Calculated properties

sinoite (Si₂N₂O), silicon-site nickel, charge 0, spin 2, about C1 symmetry, nucleus: N with 2 Si at 1.70 Å and 1 Ni at 1.84 Å, 1.84 Å from the atom with the most spin
functional: HSE06 hybrid DFT
smallest-magnitude principal value of the ¹⁴N hyperfine tensor: 6.68 MHz
¹⁴N A-tensor eigenvalue of intermediate magnitude: 12.6 MHz
principal ¹⁴N hyperfine coupling constant of largest magnitude: 13.2 MHz
core-polarization correction to the ¹⁴N Fermi-contact hyperfine coupling: -3.76 MHz